Calculated properties

bare (0001) β-Si3N4, F atom (in C2F2; bonded to C; F-C 1.35 Å) of reacted hexafluorobutadiene (split into C2F3 (on N and Si), C2F2 (on N and Si) and F (on Si)), at a coverage of 0.67/nm²
functional: r2SCAN ΔSCF on r2SCAN+rVV10 geometries
remark: not checked against measurements; the surface is metastable, as it has a lower form; other products may be lower
F 1s core-electron binding-energy shift relative to molecular C4F6 in the gas phase, F bound to C at 1.35 Å: -1.69 eV
initial-state part of the F 1s shift (relative to F bonded to C in gaseous C4F6, F-C 1.35 Å): -0.40 eV
final-state (screening) part of the F 1s shift (relative to F bonded to C in gaseous C4F6, F-C 1.35 Å): -1.29 eV

clean (001) face of HfO2 in the monoclinic phase, F atom (bonded to 2 Hf of the surface; F-surface Hf 2.06 to 2.16 Å) of reacted ClF3 (split into ClF (on O) and 2 × F (on Hf)), at a coverage of 0.95/nm²
functional: r2SCAN ΔSCF on r2SCAN+rVV10 geometries
remark: not checked against measurements; the surface is metastable, as it has a lower form; other products may be lower
F 1s BE shift from the 3-atom average of F bonded to Cl in gas-phase ClF3: -2.72 eV
ΔEIS(F 1s) relative to F bonded to Cl in gaseous ClF3, averaged over 3 such F atoms: -1.59 eV
final-state (screening) contribution to the F 1s binding-energy shift relative to F bonded to Cl in gaseous ClF3, averaged over 3 such atoms: -1.13 eV

hydroxylated (-111) face of monoclinic-phase ZrO2 bearing 4.5 bridging OH groups per square nanometer, F atom (in C5HF6O2; bonded to C; one of 6 alike) of reacted hexafluoroacetylacetone (enol) (split into C5HF6O2 (on Zr) and H (on O)), at a coverage of 0.75/nm²
functional: HSE06 ΔSCF on r2SCAN+rVV10 geometries
remark: not checked against measurements; other products may be lower
ΔEB(F 1s) vs. F bonded to C in gas-phase Hhfac, mean of 6 alike atoms: -1.20 eV

pristine hexagonal La2O3(0001), F atom (bonded to 3 La of the surface; F-surface La 2.38 to 2.65 Å) of reacted hexafluorobutadiene (split into 3 × F (on La) and C4F3 (on La and O)), at a coverage of 0.83/nm²
functional: r2SCAN ΔSCF on r2SCAN+rVV10 geometries
remark: not checked against measurements; other products may be lower; a little less sure, as it converged slowly
F 1s core-electron binding-energy shift relative to molecular C4F6 in the gas phase, F bound to C at 1.31 Å: -5.87 eV
final-state (screening) part of the F 1s shift (relative to F bonded to C in gaseous C4F6, F-C 1.31 Å): -2.11 eV

zircon-type ZrSiO4, substitutional fluorine impurity at the oxygen site adjacent to a substitutional phosphorus impurity at the silicon site (F_O–P_Si), charge 0, atom: F with 2 Zr at 2.08 to 2.22 Å and 2 O at 2.41 to 2.47 Å, part of the defect
functional: r2SCAN ΔSCF
remark: such values missed their lab check, which had only other elements
F 1s XPS chemical shift vs. F on the O site (q = +1): -3.29 eV
initial-state contribution to the F 1s core-level shift relative to substitutional F on the O site in charge state +1: -2.83 eV
final-state contribution to the F 1s core-level shift relative to F on the O site in charge state +1: -0.46 eV

Si(100)-(2×1) with every dimer capped by one NH2 and one H, the NH2 groups aligned on one side of the row, F atom (in C4F6; bonded to C; one of 6 alike) of reacted hexafluorobutadiene (turned into C4H4F6N2 (with H4N2 from the slab, on Si)), at a coverage of 0.85/nm²
functional: r2SCAN ΔSCF on r2SCAN+rVV10 geometries
remark: not checked against measurements; other products may be lower
F 1s BE shift from the 6-atom average of F bonded to C in gas-phase C4F6: -3.43 eV
ΔEIS(F 1s) relative to F bonded to C in gaseous C4F6, averaged over 6 such F atoms: -1.75 eV
final-state (screening) contribution to the F 1s binding-energy shift relative to F bonded to C in gaseous C4F6, averaged over 6 such atoms: -1.68 eV

bare TiSi2 (001) substrate (C54 phase), F atom (bonded to C; F-C 1.35 Å; one of 2 alike) of intact adsorbed hexafluorobutadiene, at a coverage of 0.64/nm²
functional: PBEsol ΔSCF on r2SCAN+rVV10 geometries
remark: not checked against measurements; the thin slab distorts; the surface is metastable, as it has a lower form; at best metastable, as a reacted form is lower
ΔEB(F 1s) + Φ(adsorbate-free surface), relative to the average over 2 F bonded to C in gaseous C4F6: -3.22 eV

pristine copper (111) substrate, F atom (bonded to I, and to Cu of the surface; F-I 2.13 Å, F-surface Cu 2.12 Å; one of 2 alike) of intact adsorbed IF5, at a coverage of 1.14/nm²
functional: PBEsol ΔSCF on r2SCAN+rVV10 geometries
remark: not checked against measurements; partly dissociated, with a bond stretched by over 18%
ΔEB(F 1s) + Φ(adsorbate-free surface), relative to the average over 5 F bonded to I in gaseous IF5: -4.78 eV

hydroxylated rutile SnO2(110) slab, 4.7 terminal OH and 4.7 μ-OH per nm², F atom (in F5W; bonded to W; accepting an H bond from O; one of 4 alike) of the adsorbed product of the step O-H* + WF6 → O-WF5* + HF, at a coverage of 0.78/nm²
functional: r2SCAN ΔSCF on r2SCAN+rVV10 geometries
remark: not checked against measurements; the product may have lower forms
chemical shift ΔEb of the fluorine 1s binding energy relative to fluorine bonded to tungsten in WF6 vapour: -2.39 eV
initial-state contribution to the F 1s core-level shift relative to F bonded to W in gas-phase WF6: -1.30 eV
core-hole screening part of the F 1s CLS relative to F bonded to W in an isolated WF6 molecule: -1.09 eV

Ge(100)-(2×1) with every dimer capped by one OH and one H, the OH groups aligned on one side of the row, F atom (bonded to Ge of the surface; F-surface Ge 1.74 Å) of reacted ClF3 (split into ClF (with no bond to the surface) and 2 × F (on Ge)), at a coverage of 0.78/nm²
functional: PBEsol ΔSCF on r2SCAN+rVV10 geometries
remark: not checked against measurements; other products may be lower
F 1s BE shift from the 3-atom average of F bonded to Cl in gas-phase ClF3: -4.35 eV

bare (010) β-Ga2O3, F atom (bonded to 2 Ga of the surface) of reacted HF (split into F (on Ga) and H (on O)), at a coverage of 0.73/nm²
functional: PBEsol ΔSCF on r2SCAN+rVV10 geometries
remark: not checked against measurements; the surface is metastable, as it has a lower form; other products may be lower
chemical shift ΔEb of the fluorine 1s binding energy relative to fluorine bonded to hydrogen in HF vapour: -2.97 eV

bare non-crystalline Al2O3, F atom (bonded to Al of the surface) of reacted CF2 (split into CF (on Al and O) and F (on Al)), at a coverage of 0.90/nm²
functional: r2SCAN ΔSCF on r2SCAN+rVV10 geometries
remark: not checked against measurements; one small patch, and a learned potential made the glass; other products may be lower
chemical shift ΔEb of the fluorine 1s binding energy relative to fluorine bonded to carbon in CF2 vapour: -5.24 eV
initial-state contribution to the F 1s core-level shift relative to F bonded to C in gas-phase CF2: -4.08 eV
core-hole screening part of the F 1s CLS relative to F bonded to C in an isolated CF2 molecule: -1.16 eV

bare Si0.5Ge0.5(100), with buckled dimers (p(2×2)), F atom (bonded to Si of the surface; one of 2 alike) of reacted SF6 (split into F3S (on Ge), F (on Ge) and 2 × F (on Si)), coverage 0.82 per nm²
functional: HSE06 ΔSCF on r2SCAN+rVV10 geometries
remark: not checked against measurements; one random arrangement of the alloy; other products may be lower
chemical shift ΔEb of the fluorine 1s binding energy relative to fluorine bonded to sulfur in SF6 vapour: -4.72 eV

fluorinated wurtzite ZnO(10-10) with 11.9 F per nm², F atom (bonded to Mo, and to Zn of the surface; one of 2 alike) of intact adsorbed MoF6, at a coverage of 0.75/nm²
functional: PBEsol ΔSCF on r2SCAN+rVV10 geometries
remark: not checked against measurements; the surface is metastable, as it has a lower form; partly dissociated, with a bond stretched by over 18%; at best metastable, as a reacted form is lower; a bond of the surface opens
chemical shift ΔEb of the fluorine 1s binding energy relative to fluorine bonded to molybdenum in MoF6 vapour: -1.65 eV

bare Pd(111), F atom (bonded to 3 Pd of the surface) of the adsorbed product of the step WF6 → WF5* + F*, coverage 0.95 per nm²
functional: PBEsol ΔSCF on r2SCAN+rVV10 geometries
remark: not checked against measurements; the product may have lower forms
ΔBE(F 1s) vs. F bonded to W in WF6(g) (adsorbate-free surface work function Φ added): -5.84 eV

bare CoSi2(111), ending in a Si-Co-Si trilayer, F atom (bonded to Si of the surface) of reacted hexafluorobutadiene (split into C4F5 (on Co and Si) and F (on Si)), coverage 0.91 per nm²
functional: r2SCAN ΔSCF on r2SCAN+rVV10 geometries
remark: not checked against measurements; other products may be lower
ΔEB(F 1s) + Φ(adsorbate-free surface), relative to gaseous C4F6 F bonded to C at 1.35 Å: -3.92 eV
initial-state part of the F 1s shift (relative to F bonded to C in gaseous C4F6, F-C 1.35 Å, after adding the adsorbate-free surface's work function): -1.11 eV
final-state (screening) part of the F 1s shift (relative to F bonded to C in gaseous C4F6, F-C 1.35 Å, after adding the adsorbate-free surface's work function): -2.81 eV